Calculated properties

aluminium nitride, osmium incorporated on the aluminum sublattice (Os_Al), charge -2, spin 3/2, about C3v symmetry, nucleus: Os with 4 N at 2.10 to 2.21 Å, part of the defect and with the most spin by HSE06 (remark: transition-metal guests' couplings missed their lab check; the orbital term is left out, and may be large; the isotropic part lacks core polarization; in a test radical the isotropic part was over 25% off the all-electron value) → dipolar hyperfine coupling constant T of ¹⁸⁹Os (A∥ = A_iso + 2T) 10.1 MHz